Simulation summary

According to LDA, PbGeMo$_{2}$Te$_{6}$ [R3, #146] (remark: doubtful: it includes the strain energy of another functional's geometry) has a formation energy of 0.09 eV per atom.
According to SevenNet-0+D3(BJ) (machine-learned potential), NbAlO$_{4}$ [P$\bar{4}$m2, #115] has a formation energy of -2.60 eV per atom.
According to r²SCAN, WHfN$_{2}$ [P$\bar{6}$, #174] (remark: doubtful: it includes the strain energy of another functional's geometry) has a formation energy of -1.19 eV per atom.
According to PBEsol, AgScO2 [P3m1] has a formation energy of -1.95 eV per atom.
At the PBEsol level, CoZnMn$_{2}$Ge$_{2}$ [P$\bar{6}$m2, #187] shows a formation energy of -0.01 eV per atom.
At the PBE level, AlGaCu$_{2}$O$_{4}$ [P$\bar{6}$m2, #187] shows a formation energy of -1.69 eV per atom.
According to r²SCAN, Mo4S3Se3Te2 [P3m1] (remark: doubtful: it includes the strain energy of another functional's geometry) has a formation energy of -0.66 eV per atom.
At the LDA level, GeBi$_{3}$SbS$_{7}$ [P3m1, #156] shows a formation energy of -0.36 eV per atom.
According to PET-OMat-S+D3(BJ) (machine-learned potential), W$_{2}$Se$_{3}$Te [Imm2, #44] has a formation energy of -0.42 eV per atom.
According to SevenNet-0 (machine-learned potential), TiTaCo2 [Pmm2] has a formation energy of -0.29 eV per atom.
According to WC, Hf$_{3}$CN$_{2}$ [I4/mmm, #139] (remark: doubtful: it includes the strain energy of another functional's geometry) has a formation energy of -1.68 eV per atom.
At the LDA level, Zn$_{2}$Ca$_{3}$O$_{5}$ [R$\bar{3}$m, #166] (remark: doubtful: it includes the strain energy of another functional's geometry) shows a formation energy of -2.74 eV per atom.
At the r²SCAN level, FePt2Ni [P-6m2] (remark: doubtful: it includes the strain energy of another functional's geometry) shows a formation energy of -0.13 eV per atom.
At the MACE-MPA-0 (machine-learned potential) level, ZnPd$_{2}$Sr$_{2}$ [C2/c, #15] shows a formation energy of -0.61 eV per atom.
At the PBE level, HgPb$_{2}$S$_{2}$Te [I4mm, #107] shows a formation energy of -0.22 eV per atom.
According to PBE, Ga$_{2}$B$_{2}$N$_{3}$P [P$\bar{6}$m2, #187] (remark: doubtful: it includes the strain energy of another functional's geometry) has a formation energy of 1.38 eV per atom.